[DFT (LDA)] polar orthorhombic (Pca21) HfO2 with Y on 6.25% of the cation sites and Ta on 6.25% of the cation sites, (001) film at -2% biaxial strain, one quasi-random Hf28Y2Ta2O64 cell, uniform polarization reversal with oxygen crossing the cation planes, through Pbcm (remark: not checked against measurements): polarization switching barrier = 139.4 meV per formula unit, relative energy of the reversed state (initial state = 0, dopants not redistributed) = 0.0 meV per formula unit, spontaneous polarization Ps (half the switched charge along c) = 67.4 μC/cm²
[HSE06 on r2SCAN+rVV10 geometries] Sr-Zr co-doped wurtzite AlN with 25% Sr and 25% Zr on the cation sites, zero stress, single Al₂₄Sr₁₂Zr₁₂N₄₈ SQS, lowest-energy unconstrained switching path found, 48 f.u. reversed (remark: not checked against measurements; the path passes a structure below both polar states): polarization switching barrier = 11.6 meV per formula unit
[r2SCAN+rVV10] polar Pca2₁ ZrO₂ with cation-site fractions of 6.25% Al and 6.25% Ta, (001) layer, 0% biaxial strain, one quasi-random Zr₂₈Al₂Ta₂O₆₄ structure, lowest polarization-inversion path found with no constraint on the path, 32 formula units (remark: not checked against measurements): polarization switching barrier = 20.7 meV per formula unit
[DFT-PBEsol] polar orthorhombic (Pca21) Hf0.75Zr0.25O2 with Gd on 12.5% of the cation sites and compensating vacancies on 3.12% of the O sites, stress-free, one quasi-random Hf21Zr7Gd4O62 cell, uniform polarization reversal through the tetragonal structure (remark: not checked against measurements): polarization switching barrier = 36.7 meV per formula unit, relative energy of the reversed state (initial state = 0, dopants not redistributed) = 34.1 meV per formula unit, spontaneous polarization Ps (half the switched charge along c) = 37.1 μC/cm²